{"compound": "a-In2O3", "system": "In atom (bonded to 6 O at 2.03 to 2.59 Å), quenched structure 4, no defects", "method": "HSE06 on r2SCAN geometries", "remark": "such values missed their lab check, which had only other elements; a learned potential made the glass", "QCC C_Q for In-115 [MHz]": -283}
{"compound": "2×1-reconstructed Si(001) with all other surface sites terminated by H", "system": "reaction GeH3C4H9(g) → GeH2C4H9* + H* (dissociative adsorption) at the two atoms of one dimer (bare Si and bare Si), 2.36 nm² surface cell", "method": "HSE06-D3(BJ)//r2SCAN+rVV10 with a ωB97M-V cluster correction", "remark": "r2SCAN+rVV10 missed its lab check on barriers", "forward barrier from the adsorbed state [eV]": 0.32, "transition state energy ETS referenced to the non-interacting reactants [eV]": -0.38, "activation energy of the backward reaction [eV]": 2.41, "maximum cumulative rise in energy from any state to a later one on the reaction profile, net of any dips [eV]": 0.32}
{"compound": "HfO2/SiO2 gate stack on Si0.75Ge0.25(001) biaxially strained to Si", "system": "added Sb atom (bonded to 1 O at 1.96 Å and 2 Ge at 2.63 Å; at the Si0.75Ge0.25/SiO2 interface at the channel's lower face) at a Si dangling bond (backed by two Ge and one O) with Sb in place of the Si (charge 0; at the Si0.75Ge0.25/SiO2 interface at the channel's lower face) in a stack", "method": "PBEsol ΔSCF on HSE06 geometries", "remark": "atoms' shifts narrowly missed their lab check; one small model of the interface; the alloy is an ordered stand-in", "Sb 3d core-level shift vs. SbH3 gas (solid BE from the Si0.75Ge0.25 VBM, gas BE from the vacuum level) [eV]": -6.73}
{"compound": "the Σ61 (650)[001] symmetric tilt grain boundary in fcc Cu", "method": "DFT-r2SCAN", "remark": "a lower structure may exist; may depend on the cell's size", "closest Cu-Cu approach [angstrom]": 2.30}